Simulation summary

rutile SnO2 (space group #136), zinc–antimony defect pair (ZnSn–SbSn), charge +1, spin 1, about C1 symmetry, nucleus: Sn with 6 O at 2.02 to 2.17 Å, 4.92 Å from the atom with the most spin | DD-PBE0 on HSE06 geometries (remark: the isotropic part lacks core polarization) | isotropic component of the tin-119 hyperfine tensor: 76.0 MHz | anisotropic part (A∥ − a)/2 of the ¹¹⁹Sn hyperfine interaction: 3.13 MHz